Simulation summary

Within PBE0-D3(BJ)//ωB97X-D3(BJ), the gas-phase ligand exchange MoCp2Cl2 + AlCl3 → MoCpCl3 + AlCpCl2 (remark: not checked against measurements; one step's saddle wasn't found in DFT) is found to have a relative enthalpy of the triplet transition state for step 1 of 2 at 298 K (separated reactants = 0) of 36.8 kJ/mol. The band of the bend of NH bonded to three Al (the lower in wavenumber of 2 such; one mode per cell) at the reacting site before the step O-H* + HfCl4 → O-HfCl3* + HCl on AlN(10-10) with OH and H coadsorbed one per site on all first-layer Al and N atoms respectively (0.9 nm² cell) was studied in r2SCAN+rVV10 (remark: not checked against measurements), where its infrared intensity per cell for polarization perpendicular to the surface equals 0.8 km/mol. Within r2SCAN-D4/SMD//B3LYP-D4, the aqueous cleavage of the Si-N bond of the silicon oxynitride cluster model Si(OSiH3)2(NH2)-NHSiH3 by F⁻ with NH4⁺ (3 further explicit waters, etchant at 1 mol/L, its parts already together, associative path) (remark: this method missed its lab check; ωB97M-V's Si-N barriers are far below those from measured etch rates) is found to have a ΔG‡(25 °C, largest rise from reactants or any earlier minimum) of 38.9 kJ/mol and a decadic logarithm of the Eyring–Polanyi rate per bond in s⁻¹ at 25 °C with the pre-formed etchant complex at 1 mol dm⁻³ of 6.0. A substitutional Ti impurity at the B site (TiB) in cubic BAs in F-43m (charge -1, 2 unpaired electrons, Ti relaxed off the site, like an interstitial beside a vacancy, no free-carrier scattering, 1e20 defects/cm³) was studied in PBEsol (partly with r2SCAN force constants) + T-matrix and Boltzmann transport (remark: the same calculation in r2SCAN missed its lab check on dopants that give free carriers; leaves out scattering by the defect's spin or reorientation; from a small supercell, whose images affect the defect strongly; sensitive to a small gap between the defect's levels), where its ⟨τph-def⁻¹⟩ at 1.5 THz (mass difference only) equals 0.066 ns⁻¹, its ⟨τph-def⁻¹⟩ at 2 THz (mass difference only) equals 0.23 ns⁻¹, its ⟨τph-def⁻¹⟩ at 3 THz (mass difference only) equals 1.8 ns⁻¹, its ⟨τph-def⁻¹⟩ at 4 THz (mass difference only) equals 12 ns⁻¹, its ⟨τph-def⁻¹⟩ at 6 THz (mass difference only) equals 9.6 ns⁻¹ and its ⟨τph-def⁻¹⟩ at 8 THz (mass difference only) equals 3.4 ns⁻¹. An O atom (bonded to 1 In, 1 Ga and 1 Zn; 3.70 Å from the defect) at an O vacancy (charge 0; the missing O was bonded to 2 In, 1 Ga and 1 Zn; nearest metals Zn at 1.7 Å, Ga at 1.7 Å, In at 2.4 Å, In at 2.4 Å and Ga at 3.3 Å) in amorphous indium gallium zinc oxide with an atomic ratio of In:Ga:Zn = 4:1:1 was studied in r²SCAN (remark: not checked against measurements; a learned potential made the glass; with the core hole its sign may differ), where its O 1s XPS binding energy shift (initial-state approximation) referenced to the mean of all O sites in the defect-free film equals -0.10 eV and its initial-state oxygen 1s core-electron binding energy minus that of the same atom without the defect equals 0.06 eV. A surface Ta atom (bonded to 10 Ta, and to S of the adsorbate; level with the adsorbate-free surface's top heavy atom; one of 3 alike) beside reacted H2S (split into S (on Ta) and 2 × H (on Ta)) on adsorbate-free Ta(110) (coverage 0.81 per nm²) was studied in r2SCAN+rVV10 (remark: other products may be lower), where its shortest Ta–Ta bond length equals 2.77 Å, its largest bond length d(Ta–Ta) equals 3.52 Å and its surface–adsorbate Ta–S bond length equals 2.42 Å. the aqueous cleavage of the Sn-O bond of Sn(CH3)(OH)2-OSn(OH)2CH3 (a cluster model of a tin-oxo resist) by HF2⁻ with NH4⁺ (3 further explicit waters, etchant at 1 mol/L, its parts already together, a path on which the metal first binds the new group) was studied in LC-ωPBE-D3(BJ)/SMD//B3LYP-D4 (remark: this method missed its lab check; includes the metal's uptake of water; the metal may hold too few waters; forms with a further bridge, which can be much lower, were left out), where its relative Gibbs energy of IM3 (bond unbroken, new non-aqua ligand on the metal center, separated reactants = 0, 25 °C) equals -66.7 kJ/mol, its ΔG(TS4) vs. separated reactants (Sn–O cleavage, 25 °C) equals -33.4 kJ/mol and its Gibbs free energy change from the separated reactants to the product complex at 25 °C equals -49.0 kJ/mol. Within GGA-PBEsol, the band of the rock of CH2 bonded to C and N (mixed with the torsion of OH bonded to Si; C-C stretch of CH2 bonded to two C; the 2nd highest in wavenumber of 4 such; one mode per cell) at the reacting site after the step O-H* + SiMe3(NC4H8) → O-SiMe2(NC4H8)* + CH4 on α-cristobalite SiO2(101) slab bearing 4.9 single silanols (≡Si-OH) per square nanometer of surface (1.6 nm² cell) (remark: such values missed their lab check in r2SCAN+rVV10; the product may have lower forms) is found to have a harmonic wavenumber of 1045 1/cm. The reaction Al(CH3)3(g) → Al(CH3)2* + CH3* (dissociative adsorption) at the two atoms of one dimer (bare As and bare As) on clean AlAs(001)-c(4×4)β (the dimer is the middle one of its block, 1.28 nm² cell) was studied in transition-state theory on HSE06-D3(BJ)//r2SCAN+rVV10 (remark: r2SCAN+rVV10 missed its lab check on barriers), where its decadic logarithm of the rate of passage over the barrier (s⁻¹ per empty site) starting from gas at 1 Torr and 400 °C equals -4.0, its decadic logarithm of the rate of passage over the barrier (s⁻¹ per empty site) starting from gas at 1 Torr and 550 °C equals -3.1, its decadic logarithm of the rate of passage over the barrier (s⁻¹ per empty site) starting from gas at 1 Torr and 700 °C equals -2.4, its lg(k/s⁻¹) for passage over the barrier from the adsorbed state at 400 °C equals 1.4, its lg(k/s⁻¹) for passage over the barrier from the adsorbed state at 550 °C equals 3.3 and its lg(k/s⁻¹) for passage over the barrier from the adsorbed state at 700 °C equals 4.6. The band of the Al-O stretch of OH bonded to two Al (3 modes per cell) at the reacting site after the step O-H* + HfCl4 → O-HfCl3* + HCl on hydroxyl-covered (0001) face of alpha-Al2O3 with 15.3 bridged OH groups/nm² (1.4 nm² cell) was studied in GGA-PBEsol (remark: such values missed their lab check in r2SCAN+rVV10; the product may have lower forms; less sure, as it couples to atoms that were held), where its intensity-weighted average harmonic wavenumber equals 679 1/cm. the isolated neutral Re–Tl diatomic system (lowest electronic state found, relative to the separate atoms) was studied in scalar-relativistic CCSD(T) (remark: not checked against measurements; lacks spin-orbit coupling, which matters here), where its two-body interaction energy at 2 Å separation equals 5.019 eV and its two-body interaction energy at 2.4 Å separation equals 0.106 eV. Within r²SCAN, an O atom (bonded to 1 In, 1 Ga and 1 Zn; to 2 In, 1 Ga and 1 Zn without the defect; 3.46 Å from the defect) at an O vacancy (charge +2; the missing O was bonded to 3 In and 1 Ga; nearest metals In at 2.4 Å, In at 2.4 Å, In at 2.5 Å, Ga at 2.6 Å and Ga at 2.6 Å) in amorphous indium gallium zinc oxide with an atomic ratio of In:Ga:Zn = 2:3:1 (remark: such values missed their lab check; a learned potential made the glass; includes a lasting rearrangement of the glass) is found to have an electric quadrupole coupling constant C_Q of the O-17 nucleus of -4.70 MHz and a quadrupolar asymmetry parameter ηQ of 0.76. the gas-phase oxidative addition Ru(cymene) + Si2H6 → Ru(cymene)(SiH3)2 (cymene: p-cymene) was studied in ωB97X-D3(BJ), where its reactive silicon–silicon bond length in the second reactant equals 2.33 Å, its Mayer bond order (MBO) of the second reactant's reacting Si–Si bond equals 0.95 and its second reactant's Hirshfeld charge on the reaction-site silicon atom equals 0.2 e. Within r2SCAN+rVV10//rev-vdW-DF2, CH3 on the Al/Co-terminated (110) surface of CoAl at an initial Al(CH3) coverage of 6.6 nm⁻² (0.91 nm² cell) (remark: the same calculation in rev-vdW-DF2 missed its lab check on clean surfaces; the layer rearranges into a higher form than its reference, and a lower one may exist; the slab's lower magnetic state isn't used) is found to have an adsorption energy E_ads (negative = bound) of -1.36 eV and a change in adsorbate binding energy from the clean surface (positive = weakened, negative = strengthened) of 0.96 eV. Within HSE06 on r2SCAN geometries, an In atom (bonded to 5 O; to 4 O without the defect; 2.99 Å from the defect) at interstitial H (charge -1; as a hydroxyl; nearest metals Ga at 2.4 Å, Ga at 2.4 Å, In at 3.0 Å, In at 3.0 Å and Zn at 3.3 Å) in amorphous indium gallium zinc oxide with an atomic ratio of In:Ga:Zn = 3:1:1 (remark: such values missed their lab check, which had only other elements; a learned potential made the glass; metals trap two of the electrons, and in HSE06 such forms are almost never as stable as charge +1; includes a lasting rearrangement of the glass) is found to have a C_Q(¹¹⁵In) of -267 MHz. P on Si's site next to Y on Hf's site in HfSiO4 in I41/amd (charge 0, C2v symmetry, local vibrational mode: the only one) was studied in r²SCAN (remark: its lab check passed, but had no case like this; may lie within the host's longitudinal optical band), where its harmonic wavenumber equals 1137 1/cm. Within LAK on r2SCAN geometries, a Zn atom (bonded to 4 O; 3.72 Å from the defect) at an O vacancy (charge +2; the missing O was bonded to 4 Zn; nearest metals Zn at 2.2 Å, Zn at 2.6 Å, Zn at 2.8 Å, Ga at 3.1 Å and Zn at 3.3 Å) in a-Ga-Zn-O (cation ratio Ga:Zn = 1:2) (remark: such values missed their lab check; a learned potential made the glass; includes a lasting rearrangement of the glass) is found to have a ⁶⁷Zn quadrupolar coupling constant C_Q of 16.0 MHz. BN in P63/mmc (layered hexagonal structure, in shear on (10-10) along [-12-10], other stresses relaxed) was studied in r2SCAN+rVV10 (remark: past the first instability in r2SCAN+rVV10), where its volumetric strain at a shear strain of 3.5% equals 0.0 %, its volumetric strain at a shear strain of 7% equals -0.1 %, its volumetric strain at a shear strain of 10.5% equals -0.3 %, its volumetric strain at a shear strain of 14% equals -0.4 %, its volumetric strain at a shear strain of 17.5% equals -0.4 % and its volumetric strain at a shear strain of 21% equals -0.6 %. SiH3Cl* dissociation to SiH3* + Cl* on the Ru/Si termination of CsCl-type RuSi(110), Si-precovered at 14.4 nm⁻² (0.97 nm² cell) was studied in harmonic transition-state theory on rev-vdW-DF2 (remark: this method missed its lab check on clean surfaces' barriers), where its log10(k1/s⁻¹), forward step, T = 200 °C equals 3.1, its log10(k1/s⁻¹), forward step, T = 300 °C equals 4.6, its log10(k1/s⁻¹), forward step, T = 400 °C equals 5.7 and its common logarithm of the reaction probability per molecule striking the surface from the gas at 300 °C equals -7.9. Al on Ge's site next to Ga on Ge's site in rutile GeO2 in P42/mnm (in its lowest form at each charge) was studied in HSEsol (remark: the supercell may bias an open shell's anisotropy; not checked against measurements), where its ∂E^f/∂ε_biax, (001) plane, tensile ε > 0, q = -1, EF = VBM equals -59 meV/% and its strain derivative of the defect formation energy under uniaxial tension along [100], charge state -1, Fermi level at the VBM equals -15 meV/%. Within binary-encounter-Bethe (BEB) theory on G0W0 levels//ωB97X-D3(BJ), gaseous TiCl(OH)2 (name: chlorodihydroxotitanium) (remark: not checked against measurements) is found to have a total electron-impact ionization cross section at 10 eV of 0.0737 Å², a total electron-impact ionization cross section at 12 eV of 0.291 Å², a total electron-impact ionization cross section at 15 eV of 1.80 Å², a total electron-impact ionization cross section at 20 eV of 4.29 Å², a total electron-impact ionization cross section at 30 eV of 7.67 Å² and a total electron-impact ionization cross section at 50 eV of 10.5 Å². Within harmonic transition-state theory on r2SCAN+rVV10//rev-vdW-DF2, the reaction HCHO* → CH2* + O* on Al-terminated Ni2Al3(10-11) (remark: the same calculation in rev-vdW-DF2 missed its lab check on barriers) is found to have a log10(k1/s⁻¹), forward step, T = 200 °C of 4.6, a log10(k1/s⁻¹), forward step, T = 300 °C of 6.2, a log10(k1/s⁻¹), forward step, T = 400 °C of 7.3, a log10 of the backward rate constant in site⁻¹ s⁻¹ at 300 °C and unit coverages of -10.2 and a common logarithm of the reaction probability per molecule striking the surface from the gas at 300 °C of 0.0. Within rev-vdW-DF2, an ordered monolayer of the thiol C6H6S (R-SH → RS* + ½ H2, R = phenyl) on bare Re(0001) substrate (5.08 molecules per nm², 2 per cell) (remark: this kind of calculation missed its lab check; such changes were mostly too negative) is found to have a work function difference (coated minus uncoated) of -2.05 eV. Within PBEsol ΔSCF on r2SCAN+rVV10 geometries, a surface O atom (bonded to H and 2 La; donating an H bond to O; 0.1 Å above the adsorbate-free surface's top heavy atom) beside the adsorbed product of the step O-Zr(NEtMe)3* + H2O → O-Zr(NEtMe)2(OH)* + HNEtMe (earlier: Zr(NEtMe)4 binds at O-H and loses NEtMe as HNEtMe) on hydroxyl-terminated hexagonal La2O3(0001) with a surface OH density of 10.0 nm⁻² (coverage 0.83 per nm²) (remark: its lab check passed, but had no case like this; one of several forms of this termination; the surface is metastable, as it has a lower form; the substrate's O line converged slowly; the product may have lower forms; a little less sure, as it converged slowly) is found to have a binding energy offset of the oxygen 1s photoemission peak from the substrate's own peak of 1.20 eV.